{"compound": "Si(111) surface with each topmost Si atom capped by a single CH3", "system": "etch step (*Si)3Si(CH3) + HCl(g) → (*Si)3SiCl + CH4(g) (HCl replacing CH3), simulation box with 1.15 nm² in-plane area", "method": "HSE06-D3(BJ)//r2SCAN+rVV10 with a ωB97M-V cluster correction", "remark": "not checked against measurements", "reactant adsorption energy (negative if bound) [eV]": -0.13, "reaction energy from separated reactants to separated products [eV]": -1.29, "energy of reaction from infinitely separated reactants to surface-bound products prior to desorption [eV]": -1.39, "desorption energy E_des of the volatile product [eV]": 0.09}
{"compound": "Ge(111):H (1 H per top Ge)", "system": "etch step (*Ge)GeF3 + HF(g) → *GeH + GeF4(g) (HF breaking the last Ge-Ge back bond), simulation box with 1.25 nm² in-plane area", "method": "RPBE//r2SCAN+rVV10", "remark": "not checked against measurements", "reactant adsorption energy (negative if bound) [eV]": -0.08, "reaction energy from separated reactants to separated products [eV]": 0.34, "energy of reaction from infinitely separated reactants to surface-bound products prior to desorption [eV]": 0.59, "desorption energy E_des of the volatile product [eV]": -0.24}
{"compound": "(0001)-oriented beta-Si3N4 with surface concentrations of 6.0 NH2/nm2 and 6.0 NH/nm2", "system": "reaction N-H* + TiBr4 → N-TiBr3* + HBr (first ligand exchange), simulation box cross-sectional area: 1.50 nm2", "method": "RPBE//r2SCAN+rVV10", "remark": "not checked against measurements", "reactant adsorption energy (negative if bound) [eV]": 0.49, "reaction energy from separated reactants to separated products [eV]": 0.74, "net energy change for adsorption plus surface reaction, starting from separated reactants and excluding product desorption [eV]": 1.13, "E_des of the gas-phase product [eV]": -0.39}
{"compound": "(101) surface of α-cristobalite SiO2 at a coverage of 4.9 NH2 nm⁻²", "system": "reaction N-H* + GaMe3 → N-GaMe2* + CH4 (first ligand exchange), simulation box cross-sectional area: 1.63 nm2", "method": "HSE06-D3(BJ)//r2SCAN+rVV10 with a ωB97M-V cluster correction", "remark": "not checked against measurements; the surface is metastable, as it has a lower form", "reactant adsorption energy (negative if bound) [eV]": -1.15, "reaction energy from separated reactants to separated products [eV]": -1.13, "net energy change for adsorption plus surface reaction, starting from separated reactants and excluding product desorption [eV]": -1.35, "E_des of the gas-phase product [eV]": 0.22}